revPBE run on L12 Fe3Pd (Pm-3m), (111) surface, 6.5 Å film (remark: doubtful: it includes the strain energy of another functional's geometry) finished: specific surface energy = 1.7 J/m^2
PBE+D3 run on rock-salt BaSe (Fm-3m), (110) surface, 18.9 Å film (remark: doubtful: it includes the strain energy of another functional's geometry) finished: specific surface energy = 0.7 J/m^2